crystal  symmetry  system  theory  remark  result
MoS2  -  two-dimensional crystal, double layer, interlayer rotation 180°, S–S eclipsed across the interface  hybrid DFT (HSE06)  -  electron affinity 4.01 eV
PtPdTe2Se2  #10  1/1 superlattice  DFT (PBE)  doubtful: it includes the strain energy of another functional's geometry  formation energy -0.33 eV/atom